HSE06 run on Cs2NaLaP2 in P42/nmc finished: calculated Eg (direct) = 2.10 eV
DD-RSH-CAM with spin-orbit coupling run on KAg3S2 in Fd-3m finished: calculated smallest vertical gap relative to the band gap Eg, both from DD-RSH-CAM = 0.00 eV
r2SCAN run on Fe6Ge5 in C2/m finished: maximum atomic magnetic moment μ_max = 2.51 μB, saturation magnetic polarisation Js = 1.02 T, magnitude of the spin polarization at the Fermi level = 28 %, energy of the lowest non-ferromagnetic order relative to the ferromagnetic state = 21 meV per magnetic atom
r2SCAN run on U2PtC2 in I4/mmm finished: net magnetic moment μ = 0.65 Bohr magnetons per atom
r2SCAN run on hcp Ni in P63/mmc finished: B0 = 215 GPa; vs measured: Ni (phase not stated): bulk modulus 187.2 GPa (single crystal, 80 K, cubic, derived from single-crystal elastic constants)
r2SCAN+rVV10 run on NH4SiBr3 in R3c finished: crystal density = 2.78 g cm⁻³, energy relative to competing phases = 123 meV per atom, cohesive energy = 3.12 eV per atom
r2SCAN run on TaCo2 in I4/mmm finished: net magnetic moment μ = 0.00 Bohr magnetons per atom
r2SCAN+D4 run on ThNbSe2Br6 in C2/m finished: formation energy per atom = -1.43 eV per atom